At the r²SCAN level, Sc2IrO6 (P42/mnm) (at a temperature of 300 K) shows a 3rd-order/2nd-order force ratio in percent for thermal displacements with classical statistics of 15, a % of heat-carrying phonon scattering from 4ph processes of 4 and a percentage of lattice thermal conductivity from wave-like tunnelling of 3. At the r²SCAN level, ZnSeO4 (Cmcm) (at a temperature of 600 K) shows a 3rd-order/2nd-order force ratio in percent for thermal displacements with classical statistics of 21, a % of heat-carrying phonon scattering from 4ph processes of 19 and a percentage of lattice thermal conductivity from wave-like tunnelling of 24. According to r²SCAN+rVV10, SrCaMgAsP (Cmc21) (at 300 K) has a 3rd-order/2nd-order force ratio in percent for thermal displacements with classical statistics of 18, a % of heat-carrying phonon scattering from 4ph processes of 4 and a percentage of lattice thermal conductivity from wave-like tunnelling of 4. According to r²SCAN, collinsite (Ca2Mg(PO4)2·2H2O) (at a temperature of 600 K) has a 3rd-order/2nd-order force ratio in percent for thermal displacements with classical statistics of 22, a % of heat-carrying phonon scattering from 4ph processes of 19 and a percentage of lattice thermal conductivity from wave-like tunnelling of 32. At the r²SCAN+rVV10 level, rhombohedral Bi2Te3 (R-3m) (at 300 K) shows a 3rd-order/2nd-order force ratio in percent for thermal displacements with classical statistics of 21, a % of heat-carrying phonon scattering from 4ph processes of 9 and a percentage of lattice thermal conductivity from wave-like tunnelling of 5. According to r²SCAN+U, Mn2Al4Si5O18 (Cccm) (at a temperature of 300 K) has a 3rd-order/2nd-order force ratio in percent for thermal displacements with classical statistics of 13, a % of heat-carrying phonon scattering from 4ph processes of 10 and a percentage of lattice thermal conductivity from wave-like tunnelling of 15. At the r²SCAN level, BaSr2(PO4)2 (R-3m) (at 300 K) shows a 3rd-order/2nd-order force ratio in percent for thermal displacements with classical statistics of 14, a % of heat-carrying phonon scattering from 4ph processes of 17 and a percentage of lattice thermal conductivity from wave-like tunnelling of 16. At the r²SCAN level, YAlS3 (Pnma) (at a temperature of 600 K) shows a 3rd-order/2nd-order force ratio in percent for thermal displacements with classical statistics of 23, a % of heat-carrying phonon scattering from 4ph processes of 17 and a percentage of lattice thermal conductivity from wave-like tunnelling of 42. At the r²SCAN level, Ca2AlNbO6 (P21/c) (at a temperature of 600 K) shows a 3rd-order/2nd-order force ratio in percent for thermal displacements with classical statistics of 18, a % of heat-carrying phonon scattering from 4ph processes of 12 and a percentage of lattice thermal conductivity from wave-like tunnelling of 28. At the r²SCAN level, LaTiAsO2 (Cmcm) (at 300 K) shows a 3rd-order/2nd-order force ratio in percent for thermal displacements with classical statistics of 17, a % of heat-carrying phonon scattering from 4ph processes of 10 and a percentage of lattice thermal conductivity from wave-like tunnelling of 3. At the r²SCAN+rVV10 level, YInS3 (P21/m) (at 300 K) shows a 3rd-order/2nd-order force ratio in percent for thermal displacements with classical statistics of 19, a % of heat-carrying phonon scattering from 4ph processes of 31 and a percentage of lattice thermal conductivity from wave-like tunnelling of 9. According to r²SCAN+rVV10, Cs2Nb3O5Cl7 (C2/c) (at a temperature of 300 K) has a 3rd-order/2nd-order force ratio in percent for thermal displacements with classical statistics of 17, a % of heat-carrying phonon scattering from 4ph processes of 15 and a percentage of lattice thermal conductivity from wave-like tunnelling of 47. According to r²SCAN+rVV10, SrCaTe2 (R-3m) (at a temperature of 300 K) has a 3rd-order/2nd-order force ratio in percent for thermal displacements with classical statistics of 20, a % of heat-carrying phonon scattering from 4ph processes of 11 and a percentage of lattice thermal conductivity from wave-like tunnelling of 1. At the r²SCAN+rVV10 level, In2TeS4 (I4/m) (at a temperature of 600 K) shows a 3rd-order/2nd-order force ratio in percent for thermal displacements with classical statistics of 25, a % of heat-carrying phonon scattering from 4ph processes of 17 and a percentage of lattice thermal conductivity from wave-like tunnelling of 9. At the r²SCAN level, NaCaVO4 (Cmcm) (at a temperature of 300 K) shows a 3rd-order/2nd-order force ratio in percent for thermal displacements with classical statistics of 16, a % of heat-carrying phonon scattering from 4ph processes of 22 and a percentage of lattice thermal conductivity from wave-like tunnelling of 20. According to r²SCAN+U, MnGaTaO6 (P42nm) (at 600 K) has a 3rd-order/2nd-order force ratio in percent for thermal displacements with classical statistics of 19, a % of heat-carrying phonon scattering from 4ph processes of 8 and a percentage of lattice thermal conductivity from wave-like tunnelling of 15. At the r²SCAN+U level, Li2MnSiO4 (Pc) (at a temperature of 300 K) shows a 3rd-order/2nd-order force ratio in percent for thermal displacements with classical statistics of 17, a % of heat-carrying phonon scattering from 4ph processes of 5 and a percentage of lattice thermal conductivity from wave-like tunnelling of 4. At the r²SCAN level, β-WSi2 (at a temperature of 600 K) shows a 3rd-order/2nd-order force ratio in percent for thermal displacements with classical statistics of 16, a % of heat-carrying phonon scattering from 4ph processes of 4 and a percentage of lattice thermal conductivity from wave-like tunnelling of 5. According to r²SCAN, orthorhombic Mo2C (at a temperature of 300 K) has a 3rd-order/2nd-order force ratio in percent for thermal displacements with classical statistics of 14, a % of heat-carrying phonon scattering from 4ph processes of 3 and a percentage of lattice thermal conductivity from wave-like tunnelling of 1. At the r²SCAN+rVV10 level, Nb2PdSe2S4 (C2/m) (at 600 K) shows a 3rd-order/2nd-order force ratio in percent for thermal displacements with classical statistics of 22, a % of heat-carrying phonon scattering from 4ph processes of 10 and a percentage of lattice thermal conductivity from wave-like tunnelling of 2. According to r²SCAN, SnIrSe (P21/c) (at 300 K) has a 3rd-order/2nd-order force ratio in percent for thermal displacements with classical statistics of 14, a % of heat-carrying phonon scattering from 4ph processes of 2 and a percentage of lattice thermal conductivity from wave-like tunnelling of 1. According to r²SCAN+rVV10, Ta3SBr7 (Cm) (at 600 K) has a 3rd-order/2nd-order force ratio in percent for thermal displacements with classical statistics of 21, a % of heat-carrying phonon scattering from 4ph processes of 7 and a percentage of lattice thermal conductivity from wave-like tunnelling of 4. According to r²SCAN, Ba3GdRe2O9 (P63/mmc) (at 300 K) has a 3rd-order/2nd-order force ratio in percent for thermal displacements with classical statistics of 16, a % of heat-carrying phonon scattering from 4ph processes of 23 and a percentage of lattice thermal conductivity from wave-like tunnelling of 24. According to r²SCAN+U, SrFe3(P2O7)2 (P21/c) (at a temperature of 600 K) has a 3rd-order/2nd-order force ratio in percent for thermal displacements with classical statistics of 19, a % of heat-carrying phonon scattering from 4ph processes of 12 and a percentage of lattice thermal conductivity from wave-like tunnelling of 36.